Calculated properties

* Zn$_6$SSe$_5$ (P3m1): PBEsol mean electron mass 0.11 m_e
* SnGeSi$_2$O$_8$ (Pmmm), +0.5% uniaxial strain along [010]: revPBE+D3(BJ) mean electron mass 0.28 m_e
* 8H-ZnS, -1.6% biaxial strain in the (0001) plane: PBE mean electron mass 0.17 m_e; vs measured: unstrained ZnS (phase not stated): electron mass = 0.28 m_e (at Γ)
* Sr$_4$As$_2$O (I4/mmm): PBEsol mean electron mass 0.24 m_e
* ordered In$_{0.5}$Ga$_{0.5}$N (Cm), +1.5% uniaxial strain along [001]: PBEsol mean electron mass 0.06 m_e
* AgLi$_2$F$_3$ (Immm), at 4.5 GPa: PBE+D4 mean electron mass 0.69 m_e
* InGa$_2$PAs$_2$ (Imm2): SCAN mean electron mass 0.05 m_e
* SrMgTi2O6 (I4mm): PBE (remark: doubtful) mean electron mass 0.97 m_e
* Mg$_3$Zn$_2$Cd$_3$Te$_8$ (Pm): PBE mean electron mass 0.10 m_e
* ordered InCl$_{0.75}$Br$_{0.25}$ (P4/mmm): PBEsol (remark: doubtful) mean electron mass 0.13 m_e
* cubic In$_2$Ge$_2$O$_7$, +0.5% biaxial strain in the (110) plane: PBE mean electron mass 0.16 m_e
* Ba$_2$SrTi$_3$O$_9$ (Cmmm), at 12 GPa: r2SCAN mean electron mass 0.59 m_e
* ZnTe (F$\bar{4}$3m), +3.6% biaxial strain in the (001) plane, other dimensions held: r2SCAN mean electron mass 0.10 m_e; vs measured: unstrained ZnTe (cubic, F-43m): electron mass = 0.122 m_e
* GeZnO$_2$ (P4mm): r2SCAN mean electron mass 0.56 m_e
* Zn$_2$SnSiO$_6$ (R3), +1% biaxial strain in the (0001) plane: PBE mean electron mass 0.23 m_e
* SnBr$_4$ (P2$_1$/c), at 2 GPa: rev-vdW-DF2 mean electron mass 0.45 m_e